Computed values

the titanium vanadium ruthenium oxide TiV2RuO6 (space group R3, #146) (+1% biaxial strain in the (0001) plane) was studied in GGA-PBEsol, where its lattice strain perpendicular to the (0001) planes equals -1.229 %.
TaPt3 intermetallic (space group Pmmn, #59) was studied in LDA (VWN), where its DOS within ~0.2 eV of E_F equals 0.559 states/eV per atom.
Within GGA-PBEsol, potarite (PdHg) (space group P4/mmm) is found to have an elastic-constant Debye temperature T_D of 208.2 K.
Within GGA-PBE, Co3NiSi4 (space group R3) is found to have an atomic volume of 11.0 Å^3/atom.
the sodium scandium hafnium oxide NaScHf2O6 (space group Amm2, #38) was studied in LAK (remark: doubtful: it includes the strain energy of another functional's geometry), where its enthalpy of formation equals -3.43 eV/atom.
Within GGA-PBE, BaO (space group P4/nmm) (on the lattice of PbO) (remark: doubtful) is found to have a directionally averaged hole effective mass (harmonic mean) of 1.484 m_e.
Li2GeS3 (space group Cc, #9) was studied in PBEsol+D3(BJ), where its atomic volume equals 19.4 Å^3/atom.
SnSi6C7 (space group R3m, #160) (+2.4% uniaxial strain along [0001]) was studied in PET-MAD-S 1.6+D3(BJ) (machine-learned potential), where its atomic volume equals 11.3 Å^3/atom.
Within PBE+U, Li4CrMn3O8 (space group P-1) is found to have an enthalpy of formation of -2.22 eV/atom.
Within GGA-PBE, LaBiAl2O6 (space group Fm-3m) (remark: doubtful: it includes the strain energy of another functional's geometry) is found to have an enthalpy of formation of -2.55 eV/atom.
α-LiAlO2 (+2.4% uniaxial strain along [1-100]) was studied in CHGNet 0.3.0+D3(BJ) (machine-learned potential) (remark: without LO-TO splitting), where its top zone-centre optical mode equals 641 cm⁻¹.
Within GGA-PBEsol, the calcium zinc oxide CaZnO2 (space group P-4m2, #115) (+1.5% biaxial strain in the (001) plane) is found to have a ΔE vs. the undeformed cell of 3.118 meV atom⁻¹ and an average of the two in-plane principal stresses (tension taken as positive) of 2.824 GPa.
Within GGA-PBE, In6GaAs7 (space group R3m) is found to have a cell parameter a of 4.335 Å, a c-axis length of 74.33 Å, a volumetric mass density of 5.283 g/cc and an average nearest-neighbor distance of 2.637 Å.
Within GGA-PBEsol, Mg2SiO4 (space group P-3m1, #164) is found to have a directionally averaged hole effective mass (harmonic mean) of 3.080 m_e.
Within PW91, the scandium gallium oxide ScGaO3 (space group R3c, #161) (-2% biaxial strain in the (0001) plane) is found to have a calculated E_g of 3.69 eV.
the titanium iridium bromide TiIrBr6 (space group C2, #5) was studied in r²SCAN, where its maximum site-projected spin moment equals 0.871 μB.